{"formula": "InGaZnO4 in a low-density amorphous state at 5.24 g/cm³", "case": "O atom (bonded to 3 In and 1 Zn; 3.88 Å from the defect) at interstitial H (charge +1; as a hydroxyl; nearest metals Ga at 2.4 Å, In at 2.6 Å, Zn at 3.2 Å, Zn at 3.4 Å and Ga at 3.8 Å)", "xc": "LAK on r²SCAN geometries", "remark": "such values missed their lab check; a learned potential made the glass; the structure isn't a minimum in HSE06", "C_Q (e²qQ/h) of ¹⁷O [MHz]": 3.36}